C diffusion along the Σ5 (310)[001] symmetric tilt grain boundary in bcc Nb | r²SCAN (remark: this method missed its lab check) | Em of interstitial C along [001]: 1.47 eV | Em of interstitial C along [1-30]: 1.47 eV
C diffusion along the coincidence interface of Rh(111) with Si-terminated 3C-SiC(111), coincidence-site match of 4:3 surface cells, θ = 30°, SiC strain 0.7%, 0.7% | PBEsol (remark: the same calculation in r2SCAN missed its lab check; an idealized interface) | Em of interstitial C along [-101]: 1.59 eV | Em of interstitial C along [1-21]: 1.59 eV
C diffusion in bulk fcc Rh | RPBE (remark: the same calculation in r2SCAN missed its lab check) | migration barrier of the interstitial C: 1.54 eV
C diffusion along the Σ5 (310)[001] symmetric tilt grain boundary in bcc Mo | RPBE (remark: the same calculation in r2SCAN missed its lab check) | Em of interstitial C along [001]: 1.52 eV | Em of interstitial C along [1-30]: 1.52 eV